Simulation summary

scheelite-type BaWO4 in I41/a, +6.75% shear strain between [001] and [110] | HSE06 | calculated minimum direct band gap: 6.366 eV | E_strain: 6.467 meV/atom | shearing stress: 1.813 GPa
TaWIr6 in P-6m2, (0001) in-plane biaxial strain of +2% | SevenNet-0 (machine-learned potential) | average volume per atom: 15.3 Å3/atom
Rb2AgRhCl6 in Fm-3m | HSE06 | average volume per atom: 25.9 Å3/atom
KU2Te6 in Immm | MACE-MPA-0 (machine-learned potential) | isotropic shear modulus μ (Hill approximation): 14.35 GPa | aggregate Young's modulus Y (VRH): 36.95 GPa | polycrystalline Poisson's ratio ν (Hill average): 0.287 | polycrystalline longitudinal sound velocity: 2.636 km s⁻¹ | transverse elastic wave velocity in the polycrystal: 1.440 km s⁻¹ | Debye temperature Θ_D from the average sound velocity: 147.4 K